Computed values

With HSE, we obtain for MoN2 (molybdenum dinitride) (#187) (+2.25% (0001) biaxial strain) a calculated smallest direct gap of 1.467 eV. Calculations on CdPtAl5 (P4/mmm) with MACE-MPA-0 (machine-learned potential) (remark: without LO-TO splitting) yield a top optical phonon of 287 cm-1.